{"formula": "bare Si(100) in the p(2×2) buckled-dimer reconstruction", "case": "surface Si atom (bonded to 3 Si, and to N of the adsorbate; 0.4 Å below the adsorbate-free surface's top heavy atom; one of 2 alike) beside intact adsorbed Ti(NMe2)4, coverage 0.85 × 10¹⁴ cm⁻²", "xc": "HSE06 ΔSCF on r2SCAN+rVV10 geometries", "remark": "its lab check passed, but had no case like this; partly dissociated, with a bond stretched by over 18%", "Si 2p3/2 core ionization energy (relative to the vacuum level of the surface with no adsorbate, calibrated using one experimental peak) [eV]": 104.76, "EB(Si 2p3/2) − EB(substrate Si 2p3/2) [eV]": 0.47}
{"formula": "unsaturated bond on a Ga atom bonded to three N atoms, close to the interface of SiO2 on the polar faces of Al0.25Ga0.75N", "case": "0.6 Å into the Al0.25Ga0.75N from interface 1, the metal face, (0001), of Al0.25Ga0.75N against SiO2, total charge 0, reaction: Ga• + HCl → Ga-Cl + H", "xc": "r2SCAN meta-GGA", "remark": "one path at one site in one model; the released atom ends up bonded, not free; an end point may not be fully relaxed; may include a change elsewhere in the stack; more than one step, with one saddle converged; the path dips below its start; only H's modes are counted; not checked against measurements", "ΔE_ZPE‡ (forward, H) [eV]": -0.137, "zero-point correction to the forward migration or reaction barrier for ²H [eV]": -0.097, "zero-point energy correction to the reverse barrier for hydrogen [eV]": -0.198, "ZPE correction to the reverse activation energy (D) [eV]": -0.140, "ZPE(final state) − ZPE(initial state), H isotope [eV]": 0.061, "ΔE_ZPE (reaction, D) [eV]": 0.043}
{"formula": "AlF3_ads → AlF2_ads + F_ads on aluminum-terminated Al3Ti(110)", "xc": "optB88-vdW//rev-vdW-DF2", "remark": "this method puts whole depositions too far uphill", "reaction energy with each species adsorbed separately [eV]": 0.55}
{"formula": "an extra C atom in amorphous WSi2", "case": "in one cell, at the highest saddle of the easiest endless path, with nearby atoms W 1.95, W 1.97, W 2.24, W 2.38 Å away", "xc": "r2SCAN meta-GGA", "remark": "a learned potential made the glass", "imaginary vibrational frequency of C in the fixed host (lowest of three modes) [cm⁻¹]": 233, "C local vibrational mode (LVM) frequency (middle of three, fixed host) [cm^-1]": 402, "frequency of the highest of three localized C vibrations with the host held fixed [cm^-1]": 921}
{"formula": "cubic BP", "case": "substitutional Cr on the B site, q = +1, spin state 2S = 2", "xc": "HSE06 (partly with r2SCAN force constants) + T-matrix", "remark": "not checked against measurements; leaves out scattering by the defect's spin or reorientation; from a small supercell, whose images affect the defect strongly", "phonon-scattering resonance frequency f_res [THz]": 3.7}
{"formula": "reaction TiCp(NH)Cl* → TiCp(NH)* + Cl* on N/Ti-terminated TiN(100)", "xc": "harmonic transition-state theory on r2SCAN+rVV10//rev-vdW-DF2", "remark": "the same calculation in rev-vdW-DF2 missed its lab check on barriers", "log10 k_fwd (s⁻¹) at 200 °C": 2.7, "log10 k_fwd (s⁻¹) at 300 °C": 4.5, "log10 k_fwd (s⁻¹) at 400 °C": 5.8, "lg(k_rev/s⁻¹) at 300 °C, site-normalised, unit coverages": 9.8}
{"formula": "Pd2Ga", "sg": "Pnma", "case": "relaxed using the r2SCAN functional, b the shortest axis and c the longest", "xc": "HSE06 hybrid DFT", "average carrier speed at the Fermi level [×10⁵ m/s]": 7.43}
{"formula": "gaseous FeCpEt(CO)", "case": "name: carbonyl(cyclopentadienyl)(ethyl)iron", "xc": "r2SCAN-D4//ωB97X-D3(BJ)", "remark": "not checked against measurements; the double hybrid and the other functionals disagree; a ground state's spin is unsure", "adiabatic EA with rearrangement of the anion [eV]": 1.05}
{"formula": "α-quartz SiO2", "sg": "P3221", "case": "interstitial N, net spin 1 μB at charge -2 and 0 μB at charge -3, in a metastable form at charge -3", "xc": "r2SCAN meta-GGA", "remark": "one charge is never the lowest (negative U); an unsure charge correction; such energies were too low in their lab check", "vertical photoionization energy for electron emission from charge state -3 [eV]": 2.79, "vertical luminescence energy for valence-band hole capture, initial defect charge -3 [eV]": 3.82}
{"formula": "Zr2Si", "sg": "I4/mcm", "xc": "r2SCAN meta-GGA", "remark": "not checked against measurements; uses lower magnetic states in which it wasn't relaxed", "Schottky disorder energy per formula unit, well-separated vacancies [eV]": 10.15, "energy to form two complementary antisites, unbound and far apart [eV]": 5.98, "Zr Frenkel defect formation energy per pair, non-interacting limit [eV]": 10.11, "Si Frenkel defect formation energy per pair, non-interacting limit [eV]": 6.46}
{"formula": "non-crystalline Al2O3 with 7.2 surface OH groups per square nanometer", "case": "reaction MoCl5 → MoCl4* + Cl* at a full inhibitor layer of butanoic acid (bound by nPrCOOH + OH* → C4H7O2* + H2O; 4.5 per nm²), cell footprint 1.11 nm²", "xc": "optB88-vdW//r2SCAN+rVV10", "remark": "not checked against measurements; from a constrained structure, not a true saddle; one patch of a glass that a learned potential made; the slab has a lower form", "ETS − E(separated reactants) [eV]": 2.46, "energy barrier with respect to the adsorbed state [eV]": 3.22, "ΔETS = ETS(with inhibitor) − ETS(without inhibitor), best site on each surface [eV]": 4.04}
{"formula": "wurtzite Ga0.75Sc0.25N with Gd on 8.33% of the cation sites", "case": "stress-free, one quasi-random Ga32Sc12Gd4N48 cell", "xc": "r2SCAN+rVV10", "cell volume normalized per cation site [Å³]": 25.02, "c/a ratio": 1.566, "mean wurtzite internal parameter u": 0.3882}
{"formula": "F-doped amorphous In-Zn-O (one F_O, In:Zn = 5:1)", "case": "charge -1, as a fluoride ion, with two electrons trapped near it, with F bonded to Zn at 2.12 Å, In at 2.15 Å, In at 2.65 Å", "xc": "r2SCAN meta-GGA", "remark": "a learned potential made the glass; the ion has left its site, so it's more like an interstitial near a neutral vacancy; in a larger cell the conduction band may take its electrons", "ω_max of the defect (harmonic, host fixed) [cm^-1]": 366, "Bader effective charge of that F [e]": -0.80}
{"formula": "the gas-phase dissociation Sb(SiMe3)3⁺ → Sb(SiMe3)2⁺ + SiMe3", "xc": "ωB97M-V//ωB97X-D3(BJ)", "remark": "not checked against measurements; a ground state's spin is unsure", "dissociation energy at 0 K [eV]": 3.25}
{"formula": "gaseous WCl2⁺", "case": "quartet, cation of: tungsten dichloride", "xc": "ωB97X-D3(BJ)", "tungsten–chlorine distance (centre to ligand) [Å]": 2.171, "Cl–W–Cl interatomic angle [°]": 145}
{"formula": "Nb4N3", "sg": "I4/mmm", "case": "vacancy-mediated migration of Cu, substituting for Nb, as a complex with a vacant Nb site", "xc": "r2SCAN meta-GGA", "remark": "not checked against measurements", "solute–vacancy binding energy (positive = attractive) [eV]": 0.30}
{"formula": "acid hydrolysis of the Si–C bond in the low-k organosilicate cluster model SiF3-CH3 by aqueous H3O⁺", "case": "1 further explicit water, etchant at 1 mol/L, associative path", "xc": "ωB97M-V/SMD//B3LYP-D4", "remark": "this method missed its lab check; the change with temperature is unreliable; with so few waters the separated reactants lie too high, so the etchant seems too reactive", "Gibbs energy of activation at 80 °C taken as the largest increase from the reactants or any preceding minimum [kJ mol⁻¹]": 211.4, "log10 of the reaction rate per bond in 1/s from the Eyring equation at 80 °C with 1 M etchant": -18.4, "Gibbs energy of activation at 160 °C taken as the largest increase from the reactants or any preceding minimum [kJ mol⁻¹]": 223.9, "log10 of the reaction rate per bond in 1/s from the Eyring equation at 160 °C with 1 M etchant": -14.0}
{"formula": "amorphous oxide with a metal composition of In:Ga:Zn = 10:1:1", "case": "O atom (bonded to 3 In and 1 Zn at 2.08 to 2.52 Å), undefected host, quenched structure no. 3", "xc": "r2SCAN with semicore states", "remark": "such values missed their lab check; a learned potential made the glass", "¹⁷O NMR quadrupolar coupling parameter C_Q [MHz]": -2.58}
{"formula": "BaPtGe3", "sg": "I4mm", "case": "r2SCAN structure", "xc": "r2SCAN + Boltzmann transport with a constant mean free path", "remark": "this method missed its lab check; a component's sign depends on the scattering that is assumed; the bands' parts of the mean Hall coefficient nearly cancel, so unequal scattering could change even its sign", "ordinary RH at 295 K (H ∥ a, low-field limit, negative if electron-like) [×10⁻¹⁰ m³/C]": -0.060, "normal Hall coefficient at 295 K in a weak magnetic field parallel to c (negative for n-type conduction) [×10⁻¹⁰ m³/C]": 4.04, "ordinary Hall coefficient R0 in the weak-field limit at 295 K, averaged over directions (negative for electron-like carriers) [×10⁻¹⁰ m³/C]": 1.30}
{"formula": "Al", "sg": "Fm-3m", "case": "Cu-F pair (Cu on Al's site and F off-centre on a vacant Al site), 108-site supercell, 3.34 Å apart, on lattice sites 2.82 Å apart, sharing 1 host neighbour, F beside 3 Al", "xc": "PBEsol on rescaled r2SCAN geometries", "remark": "the same calculation in r2SCAN missed its lab check on indium's pairs in Cu and Ag; takes r2SCAN's k-mesh correction, which is too large for this functional; may include binding to the vacancy beside F; may not be converged with the k-mesh", "binding energy (positive for attraction) [eV]": 0.070}
{"formula": "La,Sc-codoped t-HfO2 (P42/nmc) with 6.25% La and 6.25% Sc on the cation sublattice and 3.12% of O sites vacant for charge compensation", "case": "zero pressure, one Hf28La2Sc2O62 SQS", "xc": "r2SCAN+rVV10", "remark": "the tetragonal cell is distorted, and is tetragonal only on average", "effective coordination number of La": 7.2, "mean La bond length [Å]": 2.450, "effective coordination number of Hf": 6.7, "mean Hf bond length [Å]": 2.136, "effective coordination number of Sc": 6.3, "mean Sc bond length [Å]": 2.134}
{"formula": "gaseous TaF5(C2H4)", "case": "name: (ethylene)pentafluorotantalum", "xc": "ωB97M-V//ωB97X-D3(BJ)", "C 2p character of the orbital vacated on vertical ionization [%]": 80, "F 2p character of the orbital vacated on vertical ionization [%]": 14, "fraction of the vertically ionized orbital outside the occupied free-atom shells [%]": 4, "√⟨r²⟩ of the orbital emptied upon vertical ionization [Å]": 1.6}
{"formula": "ordered In0.125Al0.875N", "sg": "Cm", "case": "W interstitial, ordered alloy, Δμ_W = -1.09 eV relative to the elemental phase", "xc": "r2SCAN with HSE06 band edges", "remark": "a lower state may be missing; an unsure finite-size correction; not checked against measurements", "ΔEf(q = +6) with the Fermi energy at the VBM [eV]": 1.24, "ΔEf(q = +5) with the Fermi energy at the VBM [eV]": 1.32, "ΔEf(q = +4) with the Fermi energy at the VBM [eV]": 1.54, "ΔEf(q = +3) with the Fermi energy at the VBM [eV]": 2.76}
{"formula": "amorphous oxide with a metal composition of In:Ga:Zn = 3:1:1", "case": "H on metal at an O vacancy holding two H (charge 0)", "xc": "r2SCAN meta-GGA", "remark": "such values missed their lab check, which had only other elements; a learned potential made the glass", "mean magnitude of the ²H quadrupolar coupling constant C_Q over 8 sites [MHz]": 0.067, "magnitude of the ²H NQCC C_Q, lowest of 8 sites [MHz]": 0.058, "²H C_Q magnitude (max. of 8 sites) [MHz]": 0.076, "²H C_Q magnitude std. dev. (1σ, 8 sites) [MHz]": 0.007}
{"formula": "non-crystalline HfO2 with 6.7 surface OH groups per square nanometer", "case": "reaction O-H* + Ru(EtCp)2 → O-Ru(EtCp)* + EtCpH (Ru(EtCp)2 = bis(ethylcyclopentadienyl)ruthenium) at a full inhibitor layer of acetic acid (bound by AcOH + OH* → C2H3O2* + H2O; 6.7 per nm²), less one molecule per cell,, supercell area 1.19 nm², p_gas = 10 Pa", "xc": "transition-state theory on rev-vdW-DF2//r2SCAN+rVV10", "remark": "not checked against measurements; a surface atom is drawn up, over an unknown barrier; one patch of a glass that a learned potential made; other bonds change too; with estimated vibrations", "Ea,des of the gaseous product at 250 °C (Arrhenius) [eV]": 1.00, "log10 of the rate coefficient for desorption of the gaseous product in s⁻¹ at 250 °C": 9.1}
{"formula": "the reactant complex of the gas-phase ligand exchange SiH3N(CH3)2 + BH3 → SiH4 + BH2N(CH3)2", "case": "singlet", "xc": "ωB97M-V//ωB97X-D3(BJ)", "remark": "not checked against measurements", "H_rel (298 K, separated reactants as zero) [kJ mol⁻¹]": -132.1}
{"formula": "CH2CC_ads → CHCC_ads + H_ads on silicon-terminated TaSi2(10-12)", "xc": "harmonic transition-state theory on RPBE//rev-vdW-DF2", "log10 k_fwd (s⁻¹) at 200 °C": 6.4, "log10 k_fwd (s⁻¹) at 300 °C": 7.6, "log10 k_fwd (s⁻¹) at 400 °C": 8.4}
{"formula": "dissociative electron attachment to gas-phase ScCl3(C2H4) yielding ScCl2(C2H4)⁻ + Cl", "xc": "B2GP-PLYP-D3(BJ)//ωB97X-D3(BJ)", "remark": "not checked against measurements", "thermodynamic threshold (T = 0 K) [eV]": 2.66}
{"formula": "gas-phase reaction AlMe2(OCH2CF3) → AlMe2 + OCH2CF3", "xc": "PBE0-D3(BJ)", "remark": "not checked against measurements", "bond dissociation enthalpy (BDE) at 298 K [kJ mol⁻¹]": 475.9, "entropy of reaction, ΔS_rxn (T = 298 K, P = 1 bar) [J/(mol K)]": 173}
{"formula": "an As dangling bond (backed by one As, one Ga and one In) near the interface of Al2O3 on As-terminated In0.5Ga0.5As(001)", "case": "1.3 Å into the In0.5Ga0.5As from interface 1, the upper As-terminated (001) face of In0.5Ga0.5As against Al2O3, total charge +1, reaction: As-H + H in a bond of the channel → bare As + H2", "xc": "HSE06 + transition-state theory with a kT/h prefactor", "remark": "one path at one site in one model; the bonds that change differ from those named; not checked against measurements", "log10 kr (s⁻¹, ZPE-corrected, T = 125 °C)": 4.7, "log10 kr (s⁻¹, ZPE-corrected, T = 400 °C)": 8.3}
{"formula": "rutile SnO2", "sg": "P42/mnm", "case": "Ti on Sn's site, in its lowest form at each charge", "xc": "r2SCAN meta-GGA", "remark": "not checked against measurements", "relaxation volume ΔV_rel of the 0 charge state [Å³]": -4.9, "formation energy sensitivity to equibiaxial tensile strain in the (001) plane for the defect with charge 0, ∂E_form/∂ε [meV/%]": 51, "formation energy change per unit tensile strain under [100] uniaxial stress, defect charge 0 [meV/%]": 10}
{"formula": "isolated neutral Al–Rb diatomic system", "case": "lowest-energy state found, zero impact parameter, as a function of c.m. collision energy", "xc": "scalar-relativistic LDA", "remark": "not checked against measurements", "minimum internuclear distance at a collision energy of 1000 eV [Å]": 0.4999, "minimum internuclear distance at a collision energy of 3000 eV [Å]": 0.3262}